Q: What does LAK on r²SCAN geometries give for an In atom (bonded to 5 O; 3.24 Å from the defect) at interstitial H (charge +1; as a hydroxyl; nearest metals In at 2.4 Å, In at 2.6 Å, In at 2.7 Å, In at 2.9 Å and In at 3.0 Å) in amorphous In2O3 (a-In2O3) (remark: such values missed their lab check, which had only other elements; a learned potential made the glass)?
A: The C_Q (e²qQ/h) of ¹¹⁵In is 195 MHz.

Task: estimate the LAK on r²SCAN geometries result for an In atom (bonded to 5 O; 3.27 Å from the defect) at an O vacancy with one H 2.8 Å away (charge -1; as H on metal; the missing O was bonded to 3 In; the metals nearest to the vacant site are In at 1.4 Å, Zn at 2.0 Å, Zn at 2.4 Å, In at 2.5 Å and Zn at 3.2 Å) in amorphous InZnO_x (In/Zn = 2/1) (remark: such values missed their lab check, which had only other elements; a learned potential made the glass; the structure isn't a minimum in HSE06; it may ionize in a larger cell; metals trap two of the electrons, and in HSE06 such forms are almost never as stable as charge +1; the sign means little, as η is near 1).
Answer: C_Q (e²qQ/h) of ¹¹⁵In -184 MHz